First-principles data

Calculations on K2PmTbSe4 (potassium promethium terbium selenide) (P2/m, #10) with HSE (remark: 4f levels left out) yield a calculated energy band gap of 2.64 eV.

With r²SCAN, we obtain for Li2LaTa2O7 (lithium lanthanum tantalum oxide) (I4/mmm, #139) a density of states at the Fermi level of 0.11 per eV per atom.

Calculations on ScPtGaSi (scandium platinum gallium silicide) (Cmc21, #36) with r²SCAN yield a formation energy of -0.92 eV per atom.

Calculations on Cu2HfSe3 (copper hafnium selenide) (P21/m, #11) with r²SCAN+rVV10 yield a hole density-of-states effective mass of 3.9 m_e, an effective valence band density of states (300 K) of 1.9e+20 cm^-3 and a splitting of the top two valence bands of 0.52 eV.

With r²SCAN+U+rVV10, we obtain for VBrF (C2/m, #12) a mean Bader atomic volume of vanadium of 11.6 Å^3, a mean Bader atomic volume of bromine of 32.9 Å^3 and a mean Bader atomic volume of fluorine of 13.7 Å^3.

With HSE, we obtain for Ba2CoF6 (barium cobalt fluoride) (P-1, #2) a highest Co on-site moment magnitude within atom-centered spheres of 2.60 Bohr magnetons.

Calculations on Cu6Au2Zn3 intermetallic (P-1, #2) with r²SCAN yield a formation energy of -0.02 eV per atom.

Calculations on UAl2Si (uranium aluminum silicide) (P4/mmm, #123) with r²SCAN yield a U 6d PDOS at EF (states/eV/U atom) of 0.33, a U 5f PDOS at EF (states/eV/U atom) of 1.18, an Al 3p PDOS at EF (states/eV/Al atom) of 0.16 and a Si 3p PDOS at EF (states/eV/Si atom) of 0.16.

With r²SCAN+rVV10, we obtain for ordered Hf0.2Ti0.8Te2 (P-3m1, #164) a 11 component of the elastic stiffness tensor in Voigt notation of 82.1 GPa, a 12 component of the elastic stiffness tensor in Voigt notation of 18.0 GPa, a 13 component of the elastic stiffness tensor in Voigt notation of 15.3 GPa, a 33 component of the elastic stiffness tensor in Voigt notation of 35.1 GPa, a 44 component of the elastic stiffness tensor in Voigt notation of 15.6 GPa and a 14 component of the elastic stiffness tensor in Voigt notation of -5.4 GPa.

Calculations on Ag2ScCl5 (silver scandium chloride) (Cmcm, #63) with HSE yield a calculated smallest direct band-gap energy Eg,dir of 4.33 eV and a calculated Eg^SOC of 4.03 eV.

With r²SCAN+rVV10, we obtain for K2TlGaBr4 (potassium thallium gallium bromide) (P2/m, #10) a volume of 34.2 Å^3/atom.

With r²SCAN, we obtain for Y3Ag4AsS8 (R-3m, #166) an electron effective mass of 0.27 m_e.

With r²SCAN, we obtain for Hf2Ti2C3 (hafnium titanium carbide) (C2/m, #12) a Hf 5d orbital occupancy per atom of 2.9, a Ti 3d orbital occupancy per atom of 2.7, an EF-referenced center of mass of the occupied Ti 3d partial DOS of -2.44 eV, a C 2p orbital occupancy per atom of 3.4 and an EF-referenced center of mass of the occupied C 2p partial DOS of -3.22 eV.

With r²SCAN, we obtain for Co2Al5 intermetallic (P63/mmc, #194) an imaginary part of the interband dielectric function at 3 eV of 16 and an imaginary part of the interband dielectric function at 5 eV of 12.

Calculations on YMg5Ag (Cmcm) with r²SCAN yield a maximum ρλ over the transport axes of 24.5 ×10⁻¹⁶ Ω m².

Calculations on ScZn2In intermetallic (Ama2, #40) with r²SCAN yield a smallest zinc–zinc separation d_min of 2.70 Å, a Zn–In nearest-neighbor distance of 2.83 Å and a Sc–Zn nearest-neighbor distance of 2.89 Å.